Computed values

Task: estimate the r2SCAN-D4//ωB97X-D3(BJ) result for Cl⁺ fragment ion production via e⁻ + AsOCl$_2$ → AsOCl + Cl⁺ + 2e⁻ in the gas phase (remark: not checked against measurements).
Answer: thermochemical onset at 0 K 14.55 eV

Q: What does PBEsol ΔSCF on r2SCAN+rVV10 geometries give for an N atom (bonded to 2 H, and to 2 Ir of the surface) of intact adsorbed NH2 on clean Ir(111) surface (at a coverage of 0.98/nm²) (remark: not checked against measurements)?
A: The ΔBE(N 1s) vs. N bonded to 3 H in gas-phase NH$_3$, after adding the work function Φ of the adsorbate-free surface is -1.31 eV.

Task: estimate the HSE06 on r2SCAN geometries result for an O atom (bonded to 1 In, 1 Ga and 1 Zn; 3.27 Å from the defect) at an O vacancy (charge 0; the missing O was bonded to 2 In and 1 Ga; nearest metals Ga at 1.7 Å, In at 2.0 Å, In at 2.5 Å, Zn at 2.9 Å and In at 3.0 Å) in amorphous phase of InGaZnO$_4$ (270 K/ps quench) (remark: such values missed their lab check; a learned potential made the glass).
Answer: electric quadrupole coupling constant C_Q of the O-17 nucleus 6.71 MHz

Q: What does r2SCAN give for Rh on Hf's site in monoclinic HfO2 (P21/c) (net spin 1 μB at charge 0 and 0 μB at charge -1) (remark: such values missed their lab check)?
A: The Franck–Condon relaxation energy in charge state 0 after a vertical transition from charge state -1 is 0.73 eV, the S$_{HR}$ in charge state 0, from the geometry of charge state -1 is 16, the effective phonon energy at charge 0, 0/-1 configuration coordinate is 36 meV, the Franck–Condon relaxation energy in charge state -1 after a vertical transition from charge state 0 is 0.80 eV, the S$_{HR}$ in charge state -1, from the geometry of charge state 0 is 17 and the effective phonon energy at charge -1, 0/-1 configuration coordinate is 37 meV.

Task: estimate the r2SCAN-D4//ωB97X-D3(BJ) result for the SiH$_3$⁻ + Te DEA channel of gaseous Te(SiH$_3$) (remark: not checked against measurements).
Answer: thermochemical onset at 0 K 1.33 eV

Task: estimate the r2SCAN result for a Ga atom (bonded to 5 O; 2.49 Å from the defect) at interstitial H (charge -1; as H on metal; nearest metals Ga at 1.6 Å, Ga at 1.7 Å, Ga at 2.5 Å, Ga at 2.6 Å and Ga at 3.2 Å) in amorphous Ga$_2$O$_3$ (a-Ga$_2$O$_3$) (remark: not checked against measurements; a learned potential made the glass; usually not the lowest form at this charge; without the cell's charged background, about 0.2 eV higher per unit of positive charge; with the core hole its sign may differ).
Answer: initial-state Ga 1s binding energy relative to the average for gallium in the defect-free film 0.51 eV and ΔE$_B$(Ga 1s, initial state) with respect to the same site in the defect-free cell -0.41 eV

Q: What does scalar-relativistic LDA give for an isolated pair of neutral Mn and Cs atoms (lowest electronic state found, classical scattering by the repulsive part of the potential, by centre-of-mass energy) (remark: not checked against measurements)?
A: The diffusion cross section at 100 eV is 4.44 Å², the diffusion cross section at 300 eV is 2.77 Å², the diffusion cross section at 1000 eV is 1.50 Å² and the diffusion cross section at 3000 eV is 0.789 Å².

Task: estimate the rev-vdW-DF2 result for cyclo[CCCHCHCH]* on Al/Sc-terminated Al$_3$Sc(111).
Answer: Bader charge on the adsorbate (net) -2.07 e, work function shift on adsorption at 1 adsorbate per 1.16 nm² -0.04 eV and highest adsorbate normal-mode frequency (harmonic approximation) 3114 cm-1

Task: estimate the ωB97X-D3(BJ) result for gaseous TeHPh⁻ (doublet, anion of: hydrido(phenyl)tellurium) (remark: the ion is at best metastable).
Answer: zero-point energy 2.579 eV

Q: What does HSE06 + transition-state theory with r2SCAN prefactors give for interstitial H in amorphous In-Ga-Zn oxide (In:Ga:Zn = 3:1:1) (168-atom sample no. 3) (remark: a learned potential made the glass; the activation energy is too high, to judge by measurements; corrected for the glass's own relaxation)?
A: The base-10 logarithm of the defect diffusivity in cm²/s at 100 °C in the +1 charge state is -17.5, the base-10 logarithm of the defect diffusivity in cm²/s at 200 °C in the +1 charge state is -14.0, the base-10 logarithm of the defect diffusivity in cm²/s at 300 °C in the +1 charge state is -11.8 and the base-10 logarithm of the defect diffusivity in cm²/s at 400 °C in the +1 charge state is -10.2.

Task: estimate the rev-vdW-DF2 result for NH(ads) on Mo$_5$Si$_3$(110) with Si termination.
Answer: shortest N–Si bond length between adsorbate and surface 1.81 Å, shortest N–Mo bond length between adsorbate and surface 2.13 Å and d_N–H of the adsorbed species 1.02 Å

Q: What does HSE06 give for a threefold-coordinated Si with two C and one N neighbours and an unpaired dangling bond, near the nitrided SiO$_2$/4H-SiC(11$\bar{2}$0) interface (0.6 Å into the 4H-SiC from interface 2, total charge 0, reaction: Si• + HF → Si-F + H) (remark: one path at one site in one model; not checked against measurements)?
A: The E$_a$,fwd is 0.78 eV, the activation energy for the reverse reaction, E$_a$,r is 1.66 eV and the energy difference between final and initial states, E$_f$ − E$_i$ is -0.88 eV.

Task: estimate the PBEsol ΔSCF on r2SCAN+rVV10 geometries result for an N atom (bonded to 2 C and Si, and to Al of the surface) of intact adsorbed SiH3(NEt2) on bare NiAl(110) (coverage 1.08 per nm²) (remark: not checked against measurements).
Answer: core-level N 1s binding-energy shift (relative to N bonded to 2 C and Si in gaseous SiH3(NEt2), after adding the adsorbate-free surface's work function) -0.12 eV

Task: estimate the r2SCAN molecular dynamics result for one impact of a neutral 50 eV Ar atom on amorphous SiO2 with 1.4 free OH per nm² (incident at 30° from the normal, on a line that passes 1.84 Å from O 1.0 Å below the top and 1.53 Å from O 2.8 Å below the top, slab at 0 K, depths below the host's highest atom, negative above it) (remark: one trajectory, not a mean; a learned potential made the glass).
Answer: projectile nearest-neighbour distance after 26.4 fs 2.17 Å, projectile nearest-neighbour distance after 30.8 fs 2.04 Å, projectile nearest-neighbour distance after 48.3 fs 2.12 Å, projectile nearest-neighbour distance after 69.2 fs 2.03 Å, projectile nearest-neighbour distance after 80.6 fs 1.63 Å and projectile nearest-neighbour distance after 93.1 fs 2.33 Å

Q: What does PBE0-D3(BJ)//ωB97X-D3(BJ) give for AlH(NCO) → Al(NCO) + H (gas phase) (remark: not checked against measurements)?
A: The BDE at 0 K is 1.61 eV.

Task: estimate the rev-vdW-DF2 result for an adatom of nitrogen on the NiSi(111) surface terminated by a mixed nickel–silicon layer (axes b < a < c, 1.3 N atoms/nm², most stable site).
Answer: perpendicular height of nitrogen measured from the outermost atoms of the clean surface 0.51 Å, nearest N–Si separation 1.78 Å and Bader charge on N -2.07 e

Q: What does HSE06 ΔSCF on r2SCAN+rVV10 geometries give for a surface Al atom (bonded to 3 O, and to N of the adsorbate; 0.4 Å above the adsorbate-free surface's top heavy atom) beside intact adsorbed SiH2(NEt2)2 on bare alpha-Al$_2$O$_3$ (0001) (at a coverage of 0.73/nm²) (remark: its lab check passed, but had no case like this; partly dissociated, with a bond stretched by over 18%)?
A: The Al 2p3/2 binding energy shift relative to the substrate peak is -0.30 eV.

Q: What does HSE06 on r2SCAN geometries give for an In atom (bonded to 5 O; 3.72 Å from the defect) at an O vacancy holding two H (charge 0; as two H on metals; the missing O was bonded to 2 In, 1 Ga and 1 Zn; nearest metals Zn at 1.9 Å, Ga at 2.1 Å, In at 2.5 Å, In at 3.1 Å and In at 3.6 Å) in non-crystalline In–Ga–Zn oxide with [In]:[Ga]:[Zn] = 3:2:1 (remark: such values missed their lab check, which had only other elements; a learned potential made the glass; the sign means little, as η is near 1)?
A: The ¹¹⁵In C_Q is 259 MHz.

Task: estimate the ωB97M-V result for the gas-phase reaction SiH2Br2 → SiHBr + HBr.
Answer: imaginary frequency of the transition state (magnitude) 718 cm-1, stretched Si-Br bond length in the TS geometry (bond breaking) 2.721 Å, stretched Si-H bond length in the TS geometry (bond breaking) 1.71 Å and bromine-hydrogen distance in the activated complex (bond being formed) 1.629 Å

Q: What does harmonic transition-state theory on r2SCAN+rVV10//rev-vdW-DF2 give for the elementary step acac* + O* → CH$_3$C(O)CC(CH$_3$)O* + OH* on the (110) surface of molybdenum (acac: acetylacetonate) (remark: the same calculation in rev-vdW-DF2 missed its lab check on barriers)?
A: The log₁₀(k$_1$/s⁻¹), forward step, per site with θ = 1 for each adsorbed reactant, T = 200 °C is -2.0, the log₁₀(k$_1$/s⁻¹), forward step, per site with θ = 1 for each adsorbed reactant, T = 300 °C is 0.7, the log₁₀(k$_1$/s⁻¹), forward step, per site with θ = 1 for each adsorbed reactant, T = 400 °C is 2.5 and the lg(k$_{rev}$/s⁻¹) at 300 °C, site-normalised, unit coverages is 5.4.

Task: estimate the RPBE ΔSCF on r2SCAN+rVV10 geometries result for a surface Rh atom (bonded to 9 Rh, and to Zn of the adsorbate; level with the adsorbate-free surface's top heavy atom; one of 3 alike) beside the adsorbed product of the step ZnEt2 → ZnEt* + Et* on bare Rh(111) (coverage 1.01 per nm²) (remark: its lab check passed, but had no case like this; the product may have lower forms).
Answer: Rh 3d5/2 BE (vs. E$_F$, one-point calibration to experiment) 306.79 eV and Rh 3d5/2 binding energy shift relative to the substrate peak -0.43 eV

Q: What does LDA give for yttrium-doped wurtzite Al$_{0.75}$Sc$_{0.25}$N (16.7% of cation sites) (zero pressure, one Al$_{28}$Sc$_{12}$Y$_8$N$_{48}$ SQS, single-domain state) (remark: the same calculation in r2SCAN+rVV10 missed its lab check)?
A: The d33 piezoelectric coefficient is 37.7 pm/V, the d31 piezoelectric coefficient is -14.3 pm/V, the d15 piezoelectric coefficient is -3.5 pm/V and the effective piezoelectric coefficient d33,f of a clamped film along c is 16.06 pm/V.

Q: What does HSE06 give for an O vacancy (charge +1; the missing O was bonded to 3 Ga; nearest metals Ga at 1.8 Å, Ga at 2.0 Å, Ga at 2.2 Å, In at 3.3 Å and Ga at 3.4 Å) in amorphous In-Ga oxide (In:Ga = 1:2) (remark: not checked against measurements; a learned potential made the glass)?
A: The excess energy over the mean of the next higher and next lower charge states (positive means never the ground state) is 1.09 eV.

Q: What does harmonic transition-state theory on optB88-vdW//rev-vdW-DF2 give for CHCO(ads) → CHC(ads) + O(ads) on the Pt(111) surface (remark: the same calculation in rev-vdW-DF2 missed its lab check on barriers)?
A: The log10 k$_{fwd}$ (s⁻¹) at 200 °C is -17.8, the log10 k$_{fwd}$ (s⁻¹) at 300 °C is -12.4, the log10 k$_{fwd}$ (s⁻¹) at 400 °C is -8.7 and the lg(k$_{rev}$/s⁻¹) at 300 °C, site-normalised, unit coverages is 2.2.

Task: estimate the r2SCAN+rVV10 result for interstitial H inside the layer of free-standing monolayer InSe (remark: not checked against measurements).
Answer: binding energy of the free neutral atom to the sheet (positive if bound) 0.83 eV

Task: estimate the RPBE//rev-vdW-DF2 result for a (101) slab of VAl$_3$ (vanadium trialuminide) (I4/mmm, no. 139) (outer planes as cut: V/Al/Al/Al at depths of 0.0/0.9/1.7/2.6 Å, axes: 3.8 × 3.8 × 8.3 Å) (remark: not checked against measurements).
Answer: surface energy σ (at mid-range chemical potentials) 2.5 J m⁻²

Task: estimate the PW6B95-D3(BJ)//ωB97X-D3(BJ) result for the post-reactive complex for AlF$_3$ + AlH$_3$ → AlHF$_2$ + AlH$_2$F (ligand exchange, gas phase) (spin singlet) (remark: not checked against measurements).
Answer: H − H(separated reactants) at 298 K -211.0 kJ mol⁻¹

Q: What does harmonic transition-state theory on optB88-vdW//rev-vdW-DF2 give for cleavage of CH$_2$NCH$_2$* into CH$_2$N* and CH$_2$* on PtSi(011) terminated by Si (axis convention b < a < c) (remark: the same calculation in rev-vdW-DF2 missed its lab check on barriers)?
A: The log10 k$_{fwd}$ (s⁻¹) at 200 °C is 5.1, the log10 k$_{fwd}$ (s⁻¹) at 300 °C is 6.6, the log10 k$_{fwd}$ (s⁻¹) at 400 °C is 7.7 and the lg(k$_{rev}$/s⁻¹) at 300 °C, site-normalised, unit coverages is 5.1.

Task: estimate the HSE06 ΔSCF on r2SCAN+rVV10 geometries result for an O atom (in CH3O3S; bonded to S, and to La of the surface; accepting an H bond from O) of the adsorbed product of the step OH* + MeSO3H → O3SMe* + H2O on hydroxylated (0001) surface of hexagonal La$_2$O$_3$ with 10.0 OH groups per nm² (at a coverage of 0.83/nm²) (remark: not checked against measurements; one of several forms of this termination; the surface is metastable, as it has a lower form; the product may have lower forms; a little less sure, as it converged slowly).
Answer: ΔBE(O 1s) relative to gas-phase MeSO3H (O bonded to S) -2.27 eV

Task: estimate the HSE06-D3(BJ)//r2SCAN+rVV10 result for the reaction MgBr2* → Mg vacancy + MgBr2(g) at a top Mg atom (originally bonded to 5 Cl) on MgCl$_2$ (10$\bar{1}$4) (surface unit cell of 1.56 nm²) (remark: not checked against measurements).
Answer: E$_{des}$(etch product) 3.41 eV

Task: estimate the r2SCAN-D4//ωB97X-D3(BJ) result for the gas-phase dissociative electron attachment e⁻ + AgCp → Ag + Cp⁻ (remark: not checked against measurements).
Answer: thermochemical onset at 0 K -0.23 eV

Q: What does ωB97M-V//ωB97X-D3(BJ) give for the gas-phase abstraction Ru(Me-amd)2(CO)2 + H → Ru(CH3NC(CH3)NCH2)(Me-amd)(CO)2 + H2 (Me-amd: N,N'-dimethylacetamidinate) (remark: this method missed its lab check on activation energies)?
A: The activation enthalpy at 298 K relative to the separated reactants on the doublet surface is 7.0 kJ mol⁻¹.